DFT results

| compound | system | method | remark | electronic energy change of the reaction, ΔE [eV] | Gibbs reaction energy at 200 °C, all gases at 1 bar each [eV] | Gibbs reaction energy at 300 °C, all gases at 1 bar each [eV] | Gibbs reaction energy at 400 °C, all gases at 1 bar each [eV] |
|---|---|---|---|---|---|---|---|
| reaction Ru(C6H6)(chd)(g) → Ru(s) + 2 C6H6(g) + H2(g) | chd: 1,3-cyclohexadiene | r²SCAN+rVV10//rev-vdW-DF2 | this method missed its lab check, putting depositions too far uphill | -0.88 | -2.41 | -2.68 | -2.95 |
| reaction 1/2 [RhCl(CO)2]2(g) + 3/2 [Al(CH3)2Cl]2(g) + 2 H2(g) → RhAl(s) + 2 Al(CH3)Cl2(g) + 2 CO(g) + 4 CH4(g) | - | optB88-vdW//rev-vdW-DF2 | this method missed its lab check, putting depositions too far uphill | -1.88 | -4.32 | -4.85 | -5.36 |
| the reaction Co(acac)2(g) + 2/3 Si3H8(g) → CoSi2(s) + 3 C2H2(g) + 4 CO(g) + 20/3 H2(g) | acac: acetylacetonate | rev-vdW-DF2 | this method missed its lab check, putting depositions too far uphill | 11.23 | 1.83 | 0.18 | -1.47 |
| reaction Mo(CH2CHCH2)Cp(CO)2(g) + 8 HCOOH(g) → Mo(s) + 18 CO(g) + 13 H2(g) | - | RPBE//rev-vdW-DF2 | this method missed its lab check, putting depositions too far uphill | 18.13 | 0.02 | -3.03 | -6.10 |
| reaction Ti(N(CH3)2)4(g) + 2 Al(CH3)2Cl(g) → TiAl(s) + Al(CH3)Cl2(g) + 1/2 HN(CH3)2(g) + 7/2 CH3NCH2(g) + 3 CH4(g) | - | optB88-vdW//rev-vdW-DF2 | this method missed its lab check, putting depositions too far uphill | 3.68 | 0.36 | -0.27 | -0.89 |
| reaction Ir(CH2CHCH2)3(g) + 3/2 Al(CH3)2Cl(g) → IrAl(s) + 1/2 AlCl3(g) + 3 CH3CHCH2(g) + 3/2 C2H2(g) + 3/2 H2(g) | - | rev-vdW-DF2 | this method missed its lab check, putting depositions too far uphill | 0.92 | -2.11 | -2.66 | -3.21 |
| reaction ScCp2Cl(g) + 4 Al(CH3)3(g) + H2(g) → Al3Sc(s) + AlCl(g) + 2 CpH(g) + 12 CH3(g) | - | optB88-vdW//rev-vdW-DF2 | this method missed its lab check, putting depositions too far uphill | 24.38 | 17.63 | 16.42 | 15.23 |
| reaction 28 TiAl(s) + Al(C2H5)3(g) → 29/2 TiAl2(s) + 15/2 TiH2(s) + 6 TiC(s) | - | rev-vdW-DF2 | this method missed its lab check, putting depositions too far uphill | -17.39 | -15.99 | -15.47 | -14.96 |
| reaction Co(iPr-dad)2(g) + AlI3(g) + 2 H2(g) → CoAl(s) + 4 C2H4(g) + 4 HCN(g) + 3/2 I2(g) + 4 CH4(g) | iPr-dad: 1,4-diisopropyl-1,4-diazabutadiene | RPBE//rev-vdW-DF2 | this method missed its lab check, putting depositions too far uphill | 4.55 | -3.33 | -4.84 | -6.33 |
| reaction 4 Ir(C2H4)2Cp(g) + 7 SiH2Cl2(g) → Ir4Si5(s) + 4 CpH(g) + 2 SiCl2(g) + 8 C2H4(g) + 10 HCl(g) | - | RPBE//rev-vdW-DF2 | this method missed its lab check, putting depositions too far uphill | 2.61 | -6.77 | -8.62 | -10.44 |
| reaction Ta(N(CH3)2)5(g) + 3/2 [Al(N(CH3)2)3]2(g) → Al3Ta(s) + 9/2 HN(CH3)2(g) + 19/2 CH3NCH2(g) + 5/2 H2(g) | - | optB88-vdW//rev-vdW-DF2 | this method missed its lab check, putting depositions too far uphill | 17.27 | 5.02 | 2.76 | 0.51 |
| the reaction 11 Al(C2H5)3(g) + 2 Ta(CH3)3Cl2(g) → Ta2Al(s) + 6 Al(C2H5)2(CH3)(g) + 4 Al(C2H5)2Cl(g) + 13/2 C2H4(g) + 13/2 C2H6(g) | - | r²SCAN+rVV10//rev-vdW-DF2 | this method missed its lab check, putting depositions too far uphill | -2.00 | -8.84 | -10.20 | -11.52 |
| reaction Rh(Me-amd)(CO)2(g) + 4 H2O(g) → Rh(s) + 2 CO2(g) + 2 HCN(g) + 2 CO(g) + 15/2 H2(g) | Me-amd: N,N'-dimethylacetamidinate | r²SCAN+rVV10//rev-vdW-DF2 | this method missed its lab check, putting depositions too far uphill | 7.58 | 0.88 | -0.17 | -1.24 |
| reaction 2 MoOCl4(g) + 7/4 Si2H6(g) → MoSi2(s) + MoO2Cl2(g) + 3/2 SiCl4(g) + 21/4 H2(g) | - | r²SCAN+rVV10//rev-vdW-DF2 | this method missed its lab check, putting depositions too far uphill | -5.99 | -8.00 | -8.37 | -8.75 |
| reaction Ru(chd)(CO)3(g) + 3 [AlH(CH3)2]2(g) → RuAl6(s) + chd(g) + 3 CO(g) + 6 CH3(g) + 6 CH4(g) | chd: 1,3-cyclohexadiene | RPBE//rev-vdW-DF2 | this method missed its lab check, putting depositions too far uphill | 7.62 | -0.05 | -1.56 | -3.04 |
| the reaction Ir(acac)3(g) + 24 N2O(g) → Ir(s) + 15 CO2(g) + 21/2 H2(g) + 24 N2(g) | acac: acetylacetonate | rev-vdW-DF2 | this method missed its lab check, putting depositions too far uphill | -52.38 | -71.73 | -75.10 | -78.53 |